DFT results

According to PBEsol on HSE06 geometries, the Sn_{Ga}–As_{Ga} center in ZB gallium arsenide (charge 0, spin 1/2, about Cs symmetry, nucleus: As with 3 Ga at 2.44 to 2.45 Å and 1 As at 2.51 Å, 2.51 Å from the atom with the most spin) has a quadrupole coupling eQVzz/h of ⁷⁵As of 56.0 MHz and a net spin on the atom (in its Voronoi cell) of 0.074 electrons.